Computed values

Al4As3Sb in Cm
functional: r2SCAN
cell length a: 13.47 Å
cell parameter along the b axis: 8.185 Å
unit-cell edge length c: 9.776 Å
density: 3.861 g/cm^3
average nearest-neighbour interatomic distance: 2.485 Å
β (conventional cell): 133.5 degrees

SrCaAsI in Pmm2
functional: r2SCAN
cell length a: 4.885 Å
cell parameter along the b axis: 4.977 Å
unit-cell edge length c: 7.349 Å
density: 3.063 g/cm^3
average nearest-neighbour interatomic distance: 2.946 Å
shortest Ca–neighbor distance in the first coordination shell: 2.793 Å

ordered GeS0.5Te0.5 in Pm, -1.6% biaxial strain in the (100) plane
functional: PBE
cell length a: 4.421 Å
cell parameter along the b axis: 3.940 Å
unit-cell edge length c: 5.924 Å
density: 4.941 g/cm^3
average nearest-neighbour interatomic distance: 2.558 Å
shortest Te–neighbor distance in the first coordination shell: 2.830 Å

GeSiAs2O in Cc
functional: PBEsol
cell length a: 10.54 Å
cell parameter along the b axis: 6.343 Å
unit-cell edge length c: 6.096 Å
density: 4.346 g/cm^3
average nearest-neighbour interatomic distance: 1.988 Å
β (conventional cell): 90.43 degrees

Sn2CGe in P6_3mc, -1% biaxial strain in the (0001) plane
functional: PBEsol
cell length a: 3.859 Å
unit-cell edge length c: 13.32 Å
density: 6.227 g/cm^3
average nearest-neighbour interatomic distance: 2.309 Å
shortest C–neighbor distance in the first coordination shell: 2.196 Å
longest C–X distance (X = first-shell neighbor): 2.312 Å

BaSrHfZrO6 in Pmmm, +0.5% uniaxial strain along [001]
functional: PBEsol
cell length a: 4.139 Å
cell parameter along the b axis: 5.848 Å
unit-cell edge length c: 5.891 Å
density: 6.878 g/cm^3
average nearest-neighbour interatomic distance: 2.239 Å
shortest O–neighbor distance in the first coordination shell: 2.069 Å

Mo2CoNiSi2 in R-3m, +1% biaxial strain in the (0001) plane
functional: PBEsol
cell length a: 4.014 Å
unit-cell edge length c: 18.50 Å
density: 7.058 g/cm^3
average nearest-neighbour interatomic distance: 2.359 Å
shortest Co–neighbor distance in the first coordination shell: 2.370 Å
longest Co–X distance (X = first-shell neighbor): 2.431 Å

In3Te2S in I4/mmm
functional: r2SCAN
cell length a: 4.315 Å
unit-cell edge length c: 17.97 Å
density: 6.270 g/cm^3
average nearest-neighbour interatomic distance: 2.866 Å
shortest Te–neighbor distance in the first coordination shell: 3.012 Å
longest Te–X distance (X = first-shell neighbor): 3.254 Å

BaMo6S8 in R-3, -0.8% biaxial strain in the (0001) plane
functional: PBEsol
cell length a: 9.083 Å
unit-cell edge length c: 11.77 Å
density: 5.746 g/cm^3
average nearest-neighbour interatomic distance: 2.431 Å
shortest S–neighbor distance in the first coordination shell: 2.366 Å
longest S–X distance (X = first-shell neighbor): 2.546 Å
measured: unstrained BaMo6S8 (Chevrel phase, rhombohedral, R-3): a = 9.297, c = 11.773 Å (295 K, neutron powder diffraction)

Sr2Cl2BrI in R3m, +3.6% biaxial strain in the (0001) plane
functional: PBE
cell length a: 5.000 Å
unit-cell edge length c: 29.93 Å
density: 3.482 g/cm^3
average nearest-neighbour interatomic distance: 3.099 Å
shortest Cl–neighbor distance in the first coordination shell: 3.002 Å
longest Cl–X distance (X = first-shell neighbor): 3.010 Å

CuBiSe2 in R3m
functional: PBEsol
cell length a: 4.074 Å
unit-cell edge length c: 21.63 Å
density: 6.899 g/cm^3
average nearest-neighbour interatomic distance: 2.516 Å

AsTaO4 in Cmmm, at 4.5 GPa
functional: PBEsol
cell length a: 6.678 Å
cell parameter along the b axis: 6.809 Å
unit-cell edge length c: 3.093 Å
density: 7.555 g/cm^3
average nearest-neighbour interatomic distance: 1.993 Å
shortest Ta–neighbor distance in the first coordination shell: 1.951 Å